Calculations on gaseous ZrCl3(StBu) (name: (tert-butanethiolato)trichlorozirconium) with ωB97M-V without VV10//ωB97X-D3(BJ) (remark: not checked against measurements) yield a rotationally averaged electronic polarisability in the static limit of 23.1 Å³.
With transition-state theory on PBE0-D3(BJ), we obtain for the gas-phase reaction Si2H6 + HF → SiH2(SiH3)F + H2 (remark: not checked against measurements; the barrier from the reactants' complex may be much higher) a lg(k′/s⁻¹) at 200 °C and 100 Pa coreactant partial pressure, pseudo-first-order of -9.9, a lg(k′/s⁻¹) at 300 °C and 100 Pa coreactant partial pressure, pseudo-first-order of -7.5 and a lg(k′/s⁻¹) at 400 °C and 100 Pa coreactant partial pressure, pseudo-first-order of -5.8.
Calculations on an Al atom (bonded to 3 C, and to O and Al of the surface) of intact adsorbed AlEt3 on bare α-Al2O3(0001) (coverage 0.73 per nm²) with HSE06 ΔSCF on r²SCAN+rVV10 geometries (remark: its lab check passed, but had no case like this; its calibration, in a metal, may not carry over; at best metastable, as a reacted form is lower) yield an EB(Al 2p3/2) (adsorbate-free surface E_vac = 0, calibrated to one experimental line) of 78.31 eV.
Calculations on wurtzite AlN with Zn on 16.7% of the cation sites and Ti on 16.7% of the cation sites ((0001) film at +1% biaxial strain, one quasi-random Al32Zn8Ti8N48 cell) with r²SCAN+rVV10 yield an Al effective coordination number of 3.9, a d_mean(Al), bond length of 1.898 angstrom, a Zn effective coordination number of 3.9, a d_mean(Zn), bond length of 2.033 angstrom, a Ti effective coordination number of 3.9 and a d_mean(Ti), bond length of 1.927 angstrom.
Calculations on one Au atom on free-standing pristine monolayer h-BN, at 2% biaxial tension (where it lands) with r²SCAN+rVV10 (remark: this method missed its lab check) yield a distance from the sheet's mid-plane of 2.38 angstrom.
Calculations on the reaction CH3CCHC* → CH2CCHC* + H* on Rh(111) with rev-vdW-DF2 (remark: not checked against measurements) yield a ΔEr (each adsorbed species calculated separately) of -0.23 eV.
Calculations on gaseous SnH(NH2) (name: amidohydridotin) with ωB97M-V without VV10//ωB97X-D3(BJ) yield a permanent dipole moment of 0.80 D.
Calculations on LiSr2Ge3 in Fddd (r2SCAN structure, axes a < b < c) with DFT-r2SCAN (remark: its Fermi surface is small, so slight doping could change this greatly) yield a specific Sharvin conductance, (001) plane of 0.0344 ×10¹⁵ S/m², a specific Sharvin conductance, (100) plane of 0.0371 ×10¹⁵ S/m², a specific Sharvin conductance, (010) plane of 0.0562 ×10¹⁵ S/m², a specific Sharvin conductance, (110) plane of 0.0445 ×10¹⁵ S/m², a specific Sharvin conductance, (101) plane of 0.0371 ×10¹⁵ S/m² and a specific Sharvin conductance, (011) plane of 0.0494 ×10¹⁵ S/m².